Computed values

an O vacancy in amorphous In-Ga-Zn oxide (In:Ga:Zn = 10:1:1), Fermi level at the conduction band minimum, against ½O2; HSE (remark: a learned potential made the glass; not checked against measurements); standard deviation over samples of the formation energy at the most stable site (charge +2): 0.21 eV; standard deviation over samples of the formation energy at the most stable site (charge 0): 0.24 eV